DFT results

Calculations on vanadium replacing Hf (site 2 of 3) in Hf3 S7 Se1 Zr1 in P1, triclinic (site fraction 1/6) with HSE yield a calculated energy separation between the highest filled and lowest empty states of 0.161 eV.
With GGA-PBEsol, we obtain for wurtzite ZnS in P63mc an E_f of -0.81 eV/atom. In the lab, ZnS (β, F-43m) shows a formation enthalpy of -203 kJ/mol.
With GGA-PBEsol, we obtain for As1 Be2 K2 P1 in P-6m2, hexagonal a calculated electronic band gap of 0.80 eV.
Calculations on TaSiAs in P4/nmm with GGA-PBEsol yield an a of 3.480 angstrom and a unit-cell edge length c of 7.853 angstrom. When it is measured, a = 3.499, c = 7.857 Å (tetragonal).